boron replacing one titanium atom 4.5 Å below the silicon-terminated (021) face of C49-TiSi$_2$, axes a < c < b, B relaxes off the site; RPBE on rescaled rev-vdW-DF2 geometries (remark: the same calculation in rev-vdW-DF2 missed its lab check on pure metals; the real surface would probably be partly covered by its own adatoms; a host atom moved far off its site); substitution energy (B taken from gaseous BH3 minus 3/2 H2, Ti returned to solid Ti): 3.18 eV
Ti substituting for one Si atom at a depth of 1.9 Å in Si-terminated PtSi(011), crystal axes b, a, c in order of increasing length; rev-vdW-DF2 (remark: this method missed its lab check on pure metals); substitution energy (Ti taken from solid Ti, Si returned to solid Si): 0.34 eV; segregation energy (from the like site 5.1 Å deep, negative if this site is favored): 0.07 eV
O substituting for one Si atom at a depth of 2.7 Å in Si-terminated IrSi(011), lattice parameters b < a < c, O moves off the lattice site on relaxation; rev-vdW-DF2 (remark: this method missed its lab check on pure metals); substitution energy (O taken from gaseous H2O minus H2, Si returned to solid Si): 5.01 eV; segregation energy (from the like site 4.5 Å deep, negative if this site is favored): 0.26 eV
Mo atom occupying an Ru site in amorphous Ru$_{50}$Ti$_{50}$, mean value over the sites sampled; PBEsol on r2SCAN geometries (remark: not checked against measurements; a learned potential made the glass); substitution energy (against bulk Mo and bulk Ru): 0.79 eV
Cu in place of one Ir atom 0.7 Å below the stepped Ir(211) surface; r2SCAN+rVV10 on rescaled rev-vdW-DF2 geometries (remark: the same calculation in rev-vdW-DF2 missed its lab check on pure metals); substitution energy (Cu taken from solid Cu, Ir returned to solid Ir): 0.02 eV; segregation energy (from the like site 4.6 Å deep, negative if this site is favored): -0.51 eV
Pt in place of one Rh atom 0.7 Å below the stepped Rh(211) surface; BEEF-vdW on rescaled rev-vdW-DF2 geometries (remark: the same calculation in rev-vdW-DF2 missed its lab check on pure metals); substitution energy (Pt taken from solid Pt, Rh returned to solid Rh): -0.32 eV; segregation energy (from the like site 4.5 Å deep, negative if this site is favored): -0.28 eV
B in place of one Al atom in the top plane of the Al/Sc-terminated Al3Sc(111) surface, B relaxes off the site; BEEF-vdW on rescaled rev-vdW-DF2 geometries (remark: the same calculation in rev-vdW-DF2 missed its lab check on pure metals); substitution energy (B taken from gaseous BH3 minus 3/2 H2, Al returned to solid Al): 0.88 eV; segregation energy (from the like site 4.9 Å deep, negative if this site is favored): -0.34 eV
Ge in place of one Ru atom in the top plane of the Al/Ru-terminated RuAl(110) surface; RPBE on rescaled rev-vdW-DF2 geometries (remark: the same calculation in rev-vdW-DF2 missed its lab check on pure metals); substitution energy (Ge taken from solid Ge, Ru returned to solid Ru): -0.68 eV; segregation energy (from the like site 4.2 Å deep, negative if this site is favored): -1.72 eV
Br in place of one Al atom 2.2 Å below the Al/Ir-terminated IrAl(110) surface; RPBE on rescaled rev-vdW-DF2 geometries (remark: the same calculation in rev-vdW-DF2 missed its lab check on pure metals); substitution energy (Br taken from gaseous HBr minus ½ H2, Al returned to solid Al): 6.69 eV; segregation energy (from the like site 4.4 Å deep, negative if this site is favored): -0.87 eV
Al on W's site in amorphous W36Si14N50, mean over sites; PBEsol on r2SCAN geometries (remark: not checked against measurements; a learned potential made the glass; the glass settled further at some sites); substitution energy (against bulk Al and bulk W): -1.04 eV
one Ge atom in Ta(110) (substitutional site, top surface layer); BEEF-vdW on rescaled rev-vdW-DF2 geometries (remark: the same calculation in rev-vdW-DF2 missed its lab check on pure metals); substitution energy (Ge taken from solid Ge, Ta returned to solid Ta): -1.20 eV; segregation energy (from the like site 4.6 Å deep, negative if this site is favored): -0.95 eV
Sb substituting for one Si atom at a depth of 0.4 Å in Si-terminated ZrSi$_2$(021), axes c < a < b; RPBE on rescaled rev-vdW-DF2 geometries (remark: the same calculation in rev-vdW-DF2 missed its lab check on pure metals); substitution energy (Sb taken from gaseous SbH3 minus 3/2 H2, Si returned to solid Si): -1.90 eV; segregation energy (from the like site 5.3 Å deep, negative if this site is favored): -1.47 eV
single Ta-for-Mo substitution 4.6 Å deep in the Mo/Si-terminated (110) slab of tetragonal MoSi$_2$; r2SCAN+rVV10 on rescaled rev-vdW-DF2 geometries (remark: the same calculation in rev-vdW-DF2 missed its lab check on pure metals); substitution energy (Ta taken from solid Ta, Mo returned to solid Mo): 0.49 eV
Ru in place of one Al atom in the top plane of the Al-terminated Al3Ti(110) surface; RPBE on rescaled rev-vdW-DF2 geometries (remark: the same calculation in rev-vdW-DF2 missed its lab check on pure metals); substitution energy (Ru taken from solid Ru, Al returned to solid Al): 0.57 eV; segregation energy (from the like site 5.4 Å deep, negative if this site is favored): 0.30 eV
substitutional Hf on the Si site 0.6 Å below the Ni-terminated δ-Ni$_2$Si(100) surface, crystal axes b, a, c in order of increasing length; RPBE on rescaled rev-vdW-DF2 geometries (remark: the same calculation in rev-vdW-DF2 missed its lab check on pure metals; the clean slab may be magnetic); substitution energy (Hf taken from solid Hf, Si returned to solid Si): 1.03 eV
N in place of one Si atom 4.2 Å below the Si-terminated MnP-type RhSi(011) surface, axes b < a < c, N relaxes off the site; r2SCAN+rVV10 on rescaled rev-vdW-DF2 geometries (remark: the same calculation in rev-vdW-DF2 missed its lab check on pure metals); substitution energy (N taken from gaseous NH3 minus 3/2 H2, Si returned to solid Si): 4.81 eV
Ru in place of one N atom 2.1 Å below the TiN(100) surface, Ru relaxes off the site; RPBE on rescaled rev-vdW-DF2 geometries (remark: the same calculation in rev-vdW-DF2 missed its lab check on pure metals); substitution energy (Ru taken from solid Ru, N returned to gaseous NH3 minus 3/2 H2): 5.99 eV; segregation energy (from the like site 4.3 Å deep, negative if this site is favored): -0.70 eV
one Mg atom in Mo(100) (substitutional site, top surface layer); BEEF-vdW on rescaled rev-vdW-DF2 geometries (remark: the same calculation in rev-vdW-DF2 missed its lab check on pure metals); substitution energy (Mg taken from solid Mg, Mo returned to solid Mo): -1.25 eV
In substituting for one Si atom at a depth of 4.1 Å in Si-terminated NbSi$_2$(10$\bar{1}$2); r2SCAN+rVV10 on rescaled rev-vdW-DF2 geometries (remark: the same calculation in rev-vdW-DF2 missed its lab check on pure metals); substitution energy (In taken from gaseous InH3 minus 3/2 H2, Si returned to solid Si): -0.20 eV
Ge_Ti point defect 4.2 Å beneath the Al-terminated (110) surface of γ-TiAl, orientation given in four-atom-cell notation; RPBE on rescaled rev-vdW-DF2 geometries (remark: the same calculation in rev-vdW-DF2 missed its lab check on pure metals); substitution energy (Ge taken from solid Ge, Ti returned to solid Ti): 0.16 eV
I in place of one Al atom 4.7 Å below the Al-terminated θ-CuAl2(001) surface; r2SCAN+rVV10 on rescaled rev-vdW-DF2 geometries (remark: the same calculation in rev-vdW-DF2 missed its lab check on pure metals; run without spin, though it may be magnetic); substitution energy (I taken from gaseous HI minus ½ H2, Al returned to solid Al): 2.84 eV
one Mn atom in Cu(110) (substitutional site, top surface layer); rev-vdW-DF2 (remark: this method missed its lab check on pure metals); substitution energy (Mn taken from a free Mn atom, Cu returned to solid Cu): -3.37 eV; segregation energy (from the like site 3.7 Å deep, negative if this site is favored): 0.00 eV
substitutional As at a site 4.4 Å below the W(110) surface; r2SCAN+rVV10 on rescaled rev-vdW-DF2 geometries (remark: the same calculation in rev-vdW-DF2 missed its lab check on pure metals); substitution energy (As taken from gaseous AsH3 minus 3/2 H2, W returned to solid W): 1.18 eV
Cu substituting for one Sc atom at a depth of 4.8 Å in Sc-terminated ScSi(010), axes c < a < b, Cu relaxes off the site; RPBE on rescaled rev-vdW-DF2 geometries (remark: the same calculation in rev-vdW-DF2 missed its lab check on pure metals; run without spin, though it may be magnetic); substitution energy (Cu taken from solid Cu, Sc returned to solid Sc): 2.48 eV